Si₂N₂O, primary O recoil, sinoite structure, axes c < b < a, PKA bonded to 2 Si, 200-atom supercell, 0 K, recoil about 3° off [001] and 79° from the nearest bond direction, impact parameter 0.2 Å to the O atom 4.8 Å ahead, single trajectory at 17.2 eV PKA energy; r²SCAN molecular dynamics (remark: may be off, as a trajectory didn't conserve energy well); PE at 28 fs, referenced to the perfect lattice 11.94 eV; PE at 41.03 fs, referenced to the perfect lattice 13.55 eV; PE at 63.31 fs, referenced to the perfect lattice 12.38 eV; PE at 93.11 fs, referenced to the perfect lattice 13.19 eV; PE at 140.43 fs, referenced to the perfect lattice 12.03 eV; PE at 210.65 fs, referenced to the perfect lattice 12.05 eV
GaP (F4̄3m, cubic), primary P recoil, PKA coordinated by 4 Ga, 144-atom supercell, 0 K, recoil direction [1 0.08 0.09], 55° from the direction to a bonded neighbor, impact parameter 1.4 Å with the Ga atom 4.3 Å ahead, single trajectory, PKA energy 15.7 eV; PBEsol on r²SCAN geometries (remark: not checked against measurements); excess potential energy ΔE_pot over the pristine lattice at the trajectory's highest-energy snapshot 11.55 eV
HfO₂, primary O recoil, m-phase (baddeleyite), a < b < c, β = 99°, 3 hafnium neighbours, supercell of 192 atoms at 0 K, launched along [1 -0.98 0.34], 17° from pointing at a bonded neighbour, closest approach of the path line 0.6 Å to the Hf atom 2.0 Å ahead, single 42.8 eV recoil event; r2SCAN meta-GGA (remark: not checked against measurements; the pseudopotentials are a few % off in the closest collision); excess potential energy ΔE_pot over the pristine lattice at the trajectory's highest-energy snapshot 31.69 eV
WSe₂, primary W recoil, 2H phase, Se coordination 6, 150 atoms, 0 K, r2SCAN+rVV10 a and c, Miller-Bravais recoil direction [-1 0.5 0.5 0.29], 24° from the nearest bond, impact parameter 1.0 Å relative to the Se atom 2.3 Å ahead, one trajectory, recoil energy 35.7 eV; HSE06 on r²SCAN geometries (remark: not checked against measurements); excess potential energy ΔE_pot over the pristine lattice at the trajectory's highest-energy snapshot 28.29 eV
Si3N4, recoiling Si atom, β-Si3N4 structure, bonded to 4 N, 182-atom cell at 0 K, kicked along [-0.54 0.06 0.49 -1], 34° from pointing at a bonded neighbour, on a line that passes 0.3 Å from the Si atom 3.0 Å ahead, one trajectory after a recoil of 97.2 eV; r²SCAN molecular dynamics; PE at 3.5 fs, referenced to the perfect lattice 16.56 eV; PE at 4.89 fs, referenced to the perfect lattice 19.63 eV; PE at 7.42 fs, referenced to the perfect lattice 27.03 eV; PE at 10.86 fs, referenced to the perfect lattice 42.46 eV; PE at 16.36 fs, referenced to the perfect lattice 36.40 eV; PE at 24.74 fs, referenced to the perfect lattice 42.04 eV
Sb₂Te₃, primary Sb recoil, tetradymite, 6 × Te coordination, 140-atom box at 0 K, r2SCAN+rVV10 equilibrium lattice, recoil about 3° off [0001̄] and 49° off a bond, impact parameter 2.3 Å to the Sb atom 4.0 Å downstream, one 5.76 eV trajectory; HSE06 on r²SCAN geometries (remark: not checked against measurements); excess potential energy ΔE_pot over the pristine lattice at the trajectory's highest-energy snapshot 4.49 eV
InP (F-43m), recoiling P atom, bonded to 4 In, 144-atom cell at 0 K, kicked about 3° off [111], 68° from pointing at a bonded neighbour, on a line that passes 2.2 Å from the In atom 4.4 Å ahead, one trajectory after a recoil of 9.09 eV; r2SCAN meta-GGA (remark: not checked against measurements); excess potential energy ΔE_pot over the pristine lattice at the trajectory's highest-energy snapshot 8.28 eV